Simulation summary

DFT (r2SCAN) gives Gd2SCl4 (#15) a largest magnetic moment from the spin density integrated over an atomic sphere of 6.97 μ_B and an energy of the most stable non-altermagnetic spin configuration with respect to the most stable altermagnetic one of -0.4 meV per magnetic atom.
r²SCAN with spin–orbit coupling predicts that TlRa2BiO6 (#87) has a magnitude of the valence-band spin splitting of 0.00 meV, a linear-in-k valence-band spin-splitting parameter of 0.00 eV Å, a conduction-electron spin splitting of 0.00 meV and a conduction band spin splitting parameter αc of 0.00 eV Å.